First-principles data

EuAl3CmO7 [No. 35] / DFT-r2SCAN / volume 13 Å^3/atom
NpBPO [No. 26], 237Np Mössbauer parameters / DFT-r2SCAN / δIS (Np, rel. to NpAl2) 17 mm/s